Cu2SbS4 (space group P-3m1) by anisotropic Eliashberg theory in PBEsol -> superconducting temperature by anisotropic Eliashberg theory 1.9 K